DFT results

CrMnGaC (P6₃mc) by r²SCAN+SOC -> magnetocrystalline anisotropy constant -0.19 MJ/m³, anisotropy energy E_ani -0.027 meV per magnetic atom